DFT results

With r2SCAN+rVV10, we obtain for orthorhombic Ge4SbTe5 (No. 71) a density of 6.46 g/cm³, an energy above competing phases of 96 meV/atom, a cohesive energy of 3.14 eV/atom and a states at Fermi level of 0.41 per eV per atom. Calculations on rhombohedral K2PbBe2F8 (No. 166) with r2SCAN yield a net moment of 0.00 μB per atom. With a fit to the RPA's screening (on r2SCAN's bands), we obtain for monoclinic Cu2ZnGeTeS3 (No. 8) an inverse range of the screening of 1.25 Å⁻¹. Calculations on Ba3V4O13 (C2/c) with r2SCAN+U yield a shear modulus of 15 GPa and a Young's modulus of 41 GPa. With r2SCAN+rVV10, we obtain for Nb5Pd2 (I4/mmm) a volume of 17.0 Å³ per atom. Calculations on tetragonal CaFe2Si2 (No. 139) with r2SCAN yield a bulk modulus of 93 GPa. With r2SCAN, we obtain for a (10-10)-oriented hexagonal TiMn2 surface (No. 194) a surface energy of 1.99 J/m². With PET-OMATPES, in a cluster expansion on structures that the potential relaxed and DFT didn't, we obtain for normal spinel CoGa2O4 (pair: Co Ga) (remark: not scaled to DFT) an ordering energy by a learned potential's cluster expansion, scaled to DFT of 27 meV per atom. Calculations on orthorhombic PdAsSe (No. 60) with HSE06+D3 yield a net moment of 0.00 μB per atom. With r2SCAN, we obtain for orthorhombic BaIr2Ga2 (No. 70) a mean energy of a set of vacancies of 2.22 eV. Calculations on ScNbB3 (Cmcm) with r2SCAN yield a bulk modulus of 230 GPa. With r2SCAN, we obtain for tetragonal Li2SmAu3 (No. 123) (remark: 4f moments left out) a net moment of 0.00 μB per atom. With r2SCAN, we obtain for the (112) surface of TiTa4W3 (Pmmm) a work function of 4.80 eV. Calculations on rhombohedral Ti3PtC (No. 167) with r2SCAN yield a density of 8.22 g/cm³, an energy above competing phases of -33 meV/atom, a cohesive energy of 6.41 eV/atom and a states at Fermi level of 0.30 per eV per atom. With r2SCAN, we obtain for Mn3Ir5 (Cmmm) a bulk modulus of 248 GPa. With r2SCAN, we obtain for a (10-11)-oriented hexagonal Zr27AsTe26 surface (No. 187) a surface energy of 1.08 J/m².